First-principles data

With r²SCAN+rVV10, we obtain for the reaction C5H7O2* + H2O → Hacac + OH* at a full inhibitor layer of acetylacetone (enol) (bound by Hacac + OH* → C5H7O2* + H2O; 3.3 per nm²) on a-HfO$_{2}$ (6.7 OH/nm²) (1.19 nm² periodic slab model) (remark: this method missed its lab check on layers' densities and losses; one patch of a glass that a learned potential made; the gaseous product is hardly bound there) a reaction energy to the adsorbed products, relative to the separated reactants of 1.09 eV.